According to DD-PBE0, low-density amorphous InGaZnO4 (5.53 g/cm³) with one O atom replaced by Cl (3-fold O site, pre-defect distances 1.81/1.90 Å to Ga and 2.14 Å to In) (remark: a learned potential made the glass; not checked against measurements; one site in one model) has a reaction energy of filling the O vacancy (negative if favourable) (from ½Cl2, charge 0 when empty and +1 when filled, Fermi level at the conduction band minimum) of -1.37 eV and a reaction energy of filling the O vacancy (negative if favourable) (from ½Cl2, charge +2 when empty and +1 when filled, Fermi level at the conduction band minimum) of -1.93 eV.